Calculations on VZn3 in P63/mmc, #194 with PBEsol+SOC (remark: doubtful: it includes the strain energy of another functional's geometry) yield an energy relative to the Pm-3m structure of 86.99 meV/atom.